compound; symmetry; functional; calculated smallest direct gap [eV]
orthorhombic ordered WS1.5Se0.5; Pmm2; GFN1-xTB (tight binding); 1.654
rhombohedral ordered In0.6Ga0.4As; R3m; HSE06 hybrid DFT; 0.405